Calculated properties

GGA-PBE gives hexagonal Ni6AsP2 in P-6 (remark: doubtful: it includes the strain energy of another functional's geometry) a mixing energy relative to Ni2P and Ni2As in the P-62m structure of -15.75 meV per atom.